Simulation summary

TS1 for Al-N cleavage of Al(NH2)2(NH3)-NHAl(NH2)2(NH3) (AlN cluster model) by HF + H3O⁺ in aqueous solution, 3 further explicit waters, etchant at 1 mol/L, its parts already together, a path on which the metal first binds the new group; at this point: Al-F forms by ωB97M-V/SMD//B3LYP-D4 -> Wiberg bond order between the central Al and the leaving N 0.47, IAO partial charge of the central Al 1.46 e, IAO charge on the leaving N -1.00 e, bond order (Wiberg) of the nascent Al–F bond 0.09